## Zn and Hf co-doped wurtzite GaN (16.7% and 16.7% of cation sites, respectively), (0001) thin film under +2% biaxial strain, one quasirandom Ga32Zn8Hf8N48 supercell, monodomain state
r²SCAN+rVV10 results
clamped-ion piezoelectric coefficient e33: -0.80 C m⁻²
e33 (internal-strain contribution): 3.04 C m⁻²
clamped-ion elastic modulus C33: 382 GPa

## IrSi [Pnma], Ir excess of 0.2 at.%
PBEsol + dilute-defect thermodynamics results
remark: the same calculation in r2SCAN missed its lab check on diffusion in compounds; the perfect crystal would probably distort at 0 K; a lower path may exist; the crystal distorts easily, so it may depend on the cell; may not be converged with the cell's size
Ea^eff (V_Ir, a axis, 300 °C), formation + migration: 5.58 eV
Ea^eff (V_Si, a axis, 300 °C), formation + migration: 2.69 eV
total effective activation energy Qa for diffusion parallel to the a axis by the Ir antisite/vacancy defect pair at 300 °C, sum of formation and migration terms: 2.27 eV
total effective activation energy Qa for diffusion parallel to the a axis by the Si antisite/vacancy defect pair at 300 °C, sum of formation and migration terms: 10.84 eV
total effective activation energy along a for diffusion by vacancy pairs (divacancies) at 300 °C, formation plus migration: 5.17 eV
effective diffusion activation energy Ea at 300 °C, Ir self-interstitial mechanism, a direction, sum of formation and migration energies: 3.08 eV

## CH3CHC* dissociation to CH2CHC* + H* on the NiSi(111) surface exposing both Ni and Si
r²SCAN+rVV10//rev-vdW-DF2 results
remark: not checked against measurements
reaction energy with each species adsorbed separately: -0.16 eV

## the gas-phase dissociative electron attachment e⁻ + CrO2H2 → CrO2H⁻ + H
PBE0-D3(BJ)//ωB97X-D3(BJ) results
remark: not checked against measurements; the double hybrid and the other functionals disagree
thermochemical threshold at 0 K: -1.12 eV